## CsPbNpTe3 (cesium lead neptunium telluride) in P21/m
r2SCAN+rVV10 results
hole effective mass along [010]: 0.28 m_e
effective mass of holes at 2° to the a-axis: 22 m_e

## Cs2Li2HfSe4 (cesium lithium hafnium selenide) in C222
r2SCAN+rVV10 results
hole effective mass along [010]: 0.96 m_e
effective mass of holes in the c direction: 1.0 m_e
hole effective mass along [100]: 1.5 m_e

## BiI3 in P-31m
r2SCAN+rVV10 results
ab-plane hole mass: 1.9 m_e
effective mass of holes in the c direction: 1.5 m_e

## SrYAuTe3 (strontium yttrium gold telluride) in Cmcm
r2SCAN+rVV10 results
hole effective mass along [100]: 0.18 m_e
effective mass of holes in the c direction: 0.78 m_e
hole effective mass along [010]: 1.2 m_e

## Tl3Sc2USe6 (thallium scandium uranium selenide) in C2/m
r2SCAN+rVV10 results
hole mass 3° off the bc-plane normal: 9.4 m_e
hole effective mass along [010]: 11 m_e
hole effective mass at 3° from the c axis: 28 m_e

## NaBa3BiO6 (sodium barium bismuth oxide) in R-3c
DFT (r2SCAN) results
ab-plane hole mass: 3.8 m_e
effective mass of holes in the c direction: 2.2 m_e

## Y6TaO12 (yttrium tantalum oxide) in R-3
DFT (r2SCAN) results
ab-plane hole mass: 7.7 m_e
effective mass of holes in the c direction: 6.7 m_e

## CsSbH2Br8 in P-1
r2SCAN+rVV10 results
mh* at 7° from [1−10]: 0.85 m_e
mh* at 9° from [110]: 5.0 m_e

## SrPb2PuO6 (strontium lead plutonium oxide) in C2/m
DFT (r2SCAN) results
hole effective mass along [010]: 2.1 m_e
hole effective mass along [100]: 5.7 m_e

## AcFePoO6 in P-31c
r2SCAN+U results
ab-plane hole mass: 6.3 m_e
effective mass of holes in the c direction: 6.5 m_e

## C5H9NO2PbS in P21
r2SCAN+rVV10 results
hole effective mass along [010]: 0.59 m_e
hole effective mass along [100]: 11 m_e
hole effective mass mh* normal to the (001) plane: 38 m_e

## Cs3KCo2Br8 (cesium potassium cobalt bromide) in P-3m1
r2SCAN+U+rVV10 results
ab-plane hole mass: 24 m_e

## Na3GdBr6 (sodium gadolinium bromide) in P21/c
r2SCAN+rVV10 results
hole eff. mass (4° from ab-plane normal): 0.87 m_e
effective mass of holes at 4° to the a-axis: 4.0 m_e
hole effective mass along [010]: 5.8 m_e

## Rb3Co(CN)6 in P21/c
DFT (r2SCAN) results
hole effective mass along [010]: 17 m_e
hole effective mass at 10° from the c axis: 20 m_e
hole mass 10° off the bc-plane normal: 40 m_e

## Cs2PaB2O6 in R-3m
DFT (r2SCAN) results
effective mass of holes in the c direction: 35 m_e

## Li3InB2O6 in P21/c
DFT (r2SCAN) results
mh* at 8° from [10−1]: 2.4 m_e
hole mass 26° off the bc-plane normal: 17 m_e
hole effective mass along [010]: 48 m_e

## Cd4SeS3 in Pmn21
r2SCAN+rVV10 results
hole effective mass along [100]: 1.0 m_e
hole effective mass along [010]: 1.1 m_e
effective mass of holes in the c direction: 1.5 m_e

## C13H14ClN3O2 in P21
r2SCAN+rVV10 results
effective mass of holes at 3° to the a-axis: 6.1 m_e
hole eff. mass (3° from ab-plane normal): 11 m_e
hole effective mass along [010]: 24 m_e

## TlAlThS4 (thallium aluminum thorium sulfide) in P21/m
r2SCAN+rVV10 results
hole effective mass along [010]: 0.29 m_e
effective mass of holes at 2° to the a-axis: 2.3 m_e
hole eff. mass (2° from ab-plane normal): 11 m_e

## CsLiMo3O10 in Pnma
DFT (r2SCAN) results
hole effective mass along [010]: 2.7 m_e
hole effective mass along [100]: 10 m_e

## BaMnS2 (barium manganese sulfide) in Pnma
r2SCAN+rVV10 results
hole effective mass along [100]: 0.85 m_e
hole effective mass along [010]: 8.6 m_e
effective mass of holes in the c direction: 13 m_e

## Ag2Cu3Cl8 in P-1
DFT (r2SCAN) results
effective hole mass at 11 degrees from the direction perpendicular to the a–c plane: 0.98 m_e
effective mass of holes at 10° to the a-axis: 2.4 m_e

## In2Fr2As2O in C2/m
r2SCAN+rVV10 results
hole effective mass along [010]: 1.2 m_e
mh* at 24° from [101]: 1.7 m_e
mh* at 3° from [10−1]: 6.1 m_e

## Sr3AlHO4 in I4/mcm
DFT (r2SCAN) results
ab-plane hole mass: 2.6 m_e
effective mass of holes in the c direction: 2.1 m_e

## CsCaAs in P4/nmm
r2SCAN+rVV10 results
ab-plane hole mass: 5.0 m_e
effective mass of holes in the c direction: 0.89 m_e

## AlKAs2O7 in P-1
DFT (r2SCAN) results
effective hole mass at 12 degrees from the direction perpendicular to the a–c plane: 3.7 m_e
hole effective mass at 14° from the c axis: 6.0 m_e
effective mass of holes at 10° to the a-axis: 14 m_e

## SrAsSe2F in P4/nmm
r2SCAN+rVV10 results
ab-plane hole mass: 0.065 m_e
effective mass of holes in the c direction: 36 m_e

## CsRbN2O6 in C2/c
DFT (r2SCAN) results
mh* at 3° from [101]: 9.5 m_e
hole effective mass along [010]: 11 m_e
mh* at 9° from [10−1]: 40 m_e

## alpha-cesium fluorosulfinate
DFT (r2SCAN) results
effective mass of holes in the c direction: 7.2 m_e
hole effective mass along [010]: 8.3 m_e
hole effective mass along [100]: 9.9 m_e

## Ag3GeF9 in C2/c
DFT (r2SCAN) results
mh* at 10° from [10−1]: 5.6 m_e
hole effective mass along [010]: 13 m_e
mh* at 5° from [101]: 38 m_e

## CoFeBr6 (cobalt iron bromide) in C2/m
r2SCAN+U+rVV10 results
hole effective mass at 2° from the c axis: 2.0 m_e
hole mass 2° off the bc-plane normal: 3.7 m_e
hole effective mass along [010]: 4.2 m_e

## Ta2RhIrGe2 in Pm
DFT (r2SCAN) results
hole effective mass along [010]: 0.82 m_e
effective mass of holes at 13° to the a-axis: 0.83 m_e
hole eff. mass (13° from ab-plane normal): 0.86 m_e